DFT results

crystal, case, method, remark, result
"Cu2O(100) with 5.6 bridging OH per nm² (a model of copper's native oxide), carrying the product of Mo(CO)6 → Mo(CO)5* + CO", "reaction Mo(CO)5* + H2 → Mo(CO)4(H2)* + CO, 1.43 nm² periodic slab, gas held at 10 Pa", transition-state theory on optB88-vdW//r2SCAN+rVV10, not checked against measurements; a lower path may exist; the ligand could probably leave far faster unaided, "log10 of net reaction events per site per second at 150 °C, disregarding competing reactions -8.4; log10 of net reaction events per site per second at 250 °C, disregarding competing reactions -5.8; log10 of net reaction events per site per second at 350 °C, disregarding competing reactions -4.1; log10 of net reaction events per site per second at 450 °C, disregarding competing reactions -2.9"
an extra Mo atom in amorphous SiBCN with 8% H, "charge 0, mean over cells", DD-PBE0 on r2SCAN geometries, not checked against measurements; the glass is a bond-switching model; an electronic state is unsure; the guest binds to a flaw of the glass in some cells; a lower path may be missing, barrier for 10 Å migration out of its deepest site 4.88 eV
bare Co(0001), "surface Co atom (bonded to H and 9 Co; level with the adsorbate-free surface's top heavy atom; one of 4 alike) beside reacted SiH2Cl2 (split into Cl2Si (on Co) and 2 × H (on Co)), coverage 1.19 per nm²", r2SCAN on r2SCAN+rVV10 geometries, other products may be lower, atoms-in-molecules (AIM) charge on Co in the ground state 0.07 e; atoms-in-molecules (AIM) charge on Co with the core vacancy present and its charge counted -0.06 e; ground-state spin moment localized on Co 1.82 Bohr magnetons; local spin moment of Co in the presence of the core hole 0.47 Bohr magnetons
Al(C2H5)Cl(ads) on NiAl(110) with Al/Ni termination, -, r2SCAN+rVV10//rev-vdW-DF2, the same calculation in rev-vdW-DF2 missed its lab check, "energy of formation from Al(s), CH4(g), HCl(g) and H2(g) -1.08 eV"
a-InGaZnO4 at a low density of 5.53 g/cm³, "Ga atom (bonded to 4 O; to 5 O without the defect; 2.80 Å from the defect) at an O vacancy holding two H (charge +2; as one H on metal and a hydroxyl; the missing O was bonded to 1 Ga and 2 Zn; nearest metals Ga at 2.1 Å, Zn at 2.2 Å, Zn at 2.5 Å, Zn at 3.3 Å and Ga at 3.9 Å)", DFT-r2SCAN, such values missed their lab check; a learned potential made the glass, ⁷¹Ga quadrupole coupling C_Q (eQV_zz/h) 19.4 MHz; asymmetry parameter of the nuclear quadrupole interaction 0.04
clean Ru(0001) surface, "reaction RuCpEt(CO)2 → Ru(C5H5)Et(CO)* + CO* (RuCpEt(CO)2 = dicarbonyl(cyclopentadienyl)(ethyl)ruthenium) at a full inhibitor layer of acetic acid (bound by AcOH → C2H3O2* + ½ H2; 7.6 per nm²), less one molecule per cell,, A = 1.57 nm² per cell", optB88-vdW//r2SCAN+rVV10, "not checked against measurements; a structure isn't fully relaxed; from a constrained structure, not a true saddle", "apparent activation energy relative to the separated reactants 1.93 eV; Ea from the adsorbed state 2.57 eV; transition-state destabilization by the inhibitor (positive if raised), inhibited minus uninhibited surface at their respective best sites 4.49 eV"
SiF3CH3_ads → SiF2CH3_ads + F_ads on silicon-terminated NiSi2(111), -, harmonic transition-state theory on rev-vdW-DF2, this method missed its lab check on barriers, "log10(k1/s⁻¹), forward step, T = 200 °C -0.3; log10(k1/s⁻¹), forward step, T = 300 °C 1.9; log10(k1/s⁻¹), forward step, T = 400 °C 3.4; log10 of the backward rate constant in site⁻¹ s⁻¹ at 300 °C and unit coverages -1.3; log10 of the reactive sticking coefficient at 300 °C -11.5"
amorphous organosilicate dielectric (SiCOH) averaging 0.33 methyl groups per silicon atom (simulated as Si30C10O55H30), "one Ne atom, at the bottleneck of one cell, in a ring of 11 Si and 11 O atoms, centered 1.74 Å from the nearest atom of the unperturbed glass, shortest contact Ne–H 2.16 Å", transition-state theory on r2SCAN+rVV10, not checked against measurements; the glass is a bond-switching model; uncertain by an order of magnitude or more; a real film may be far more permeable, decadic logarithm of the gas permeability coefficient in mol·m⁻¹·s⁻¹·Pa⁻¹ for that cell at infinite dilution and 25 °C -18.5; decadic logarithm of the gas permeability coefficient in mol·m⁻¹·s⁻¹·Pa⁻¹ for that cell at infinite dilution and 200 °C -16.7; decadic logarithm of the gas permeability coefficient in mol·m⁻¹·s⁻¹·Pa⁻¹ for that cell at infinite dilution and 400 °C -15.7
bare RuAl (110) substrate, "F atom (bonded to Al and 2 Ru of the surface) of reacted SF4 (split into FS (on Ru), F (on Al) and 2 × F (on Al and Ru)), adsorbate coverage of 1.00 per nm²", PBEsol ΔSCF on r2SCAN+rVV10 geometries, "its lab check passed, but had no case like this; other products may be lower", F 1s XPS peak position on a Fermi-referenced binding-energy scale calibrated with one measured line 684.31 eV
antipolar o-ZrO2 (Pbca) with 3.12% Sr cation substitution compensated by 1.56% vacancies on the O sublattice, "in-plane cell vectors of the polar phase's (111) plane scaled by -2% biaxial strain, own orientation of lowest energy, one special quasi-random Zr31SrO63 cell", r2SCAN+rVV10, not checked against measurements, theoretical band gap (counting any defect levels) 4.3 eV
gaseous c-C4F6, name: hexafluorocyclobutene, ωB97M-V//ωB97X-D3(BJ), not checked against measurements, vertical photodetachment energy of the anion 2.19 eV
Si–H oxidation reaction between Si(OH)F2-H and H2O2 in water, "3 extra explicit H2O, [etchant] = 1 M, multistep oxidation pathway", PBE0-D3(BJ)/SMD//B3LYP-D4, "this method missed its lab check; in ωB97M-V/SMD it lies below a neighboring minimum, so is no barrier from that side", activation free energy ΔG‡ from the isolated reactants to TS1 at 25 °C (H transfer with formation of the Si-O bond) 37.1 kJ/mol
"CO2/a-Si3N4 (4.3 NH2 nm⁻², 4.3 NH nm⁻²)", "not dissociated, surface concentration 0.86E14 cm-2", ωB97M-V//r2SCAN+rVV10, "not checked against measurements; one small patch, and a learned potential made the glass; the surface is metastable, as it has a lower form; at best metastable, as a reacted form is lower in r2SCAN+rVV10", "electronic adsorption energy ΔE_ads, exothermic negative -0.48 eV"
isolated slab with 2 metal-atom layers built from bulk ferroelectric Pca21 HfO2 in the (100) orientation, "polar axis along c, 2 H2O adsorbed on each surface per 25 Å² cell", r2SCAN+rVV10, not checked against measurements, "in-plane surface stress τ in the direction of the 5.01 Å cell vector (positive in tension) 0.77 N/m; surface stress σs perpendicular to the 5.01 Å cell vector (negative if compressive) -1.21 N/m; absolute off-diagonal component of the surface stress tensor, with one axis along the 5.01 Å cell edge 1.25 N/m"
bare Cu(111), "full inhibitor layer of butanethiol (bound by BuSH → C4H9S* + ½ H2), 1.48 nm² cell, 6.1 molecules per nm²", rev-vdW-DF2//r2SCAN+rVV10, r2SCAN+rVV10 missed its lab check on layers' densities and losses, mean reaction energy per molecule -1.26 eV; reaction energy for refilling the vacancy left by the most weakly bound molecule -1.42 eV
hexagonal InN, "arsenic-on-indium substitution, defect charge of +2", DFT-r2SCAN, -, distance of the arsenic atom from its nominal lattice position 0.01 angstrom